{"compound": "Xe", "space_group": "Fm-3m", "system": "at 2 GPa", "method": "PBEsol+D3", "hole mass (harmonic mean over directions) [m_e]": 0.844}
{"compound": "AgAuLa2Mg4", "space_group": "Amm2", "system": "+1.2% biaxial strain in the (010) plane", "method": "r²SCAN", "longest distance from Ag to its first shell of neighbours [Å]": 3.260, "strain normal to the (010) plane [%]": -1.493}
{"compound": "Ru3Si2Zn", "space_group": "P4/mmm", "system": "at 3 GPa", "method": "r²SCAN", "lattice constant a [Å]": 2.907, "lattice constant c [Å]": 8.935, "density [g/cm³]": 9.345, "mean distance to the nearest neighbour [Å]": 2.490, "shortest distance from Zn to its first shell of neighbours [Å]": 2.634, "longest distance from Zn to its first shell of neighbours [Å]": 2.961}
{"compound": "SeTe2", "space_group": "R3m", "system": "+1.2% biaxial strain in the (0001) plane", "method": "M05-2X", "theoretical smallest direct gap [eV]": 2.674}